r2SCAN meta-GGA run on LaRhAu2 intermetallic (I4/mmm, No. 139) finished: density of states within about 0.2 eV of the Fermi energy = 0.205 states/eV per atom, ⟨vF⟩ = 6.637 10⁵ m/s
DFT (PBEsol) run on TaW2Mo3 intermetallic (P4/mmm, No. 123) finished: softest optical mode frequency at q = 0 (negative if unstable) = 95.00 cm⁻¹, phonon contribution to the basal-plane electrical resistivity at 300 K = 4.482 micro-ohm cm, phonon-limited electrical resistivity ρc at 300 K = 5.013 micro-ohm cm, e-ph coupling constant = 0.243, average distance an electron travels between collisions at 300 K = 19.09 nm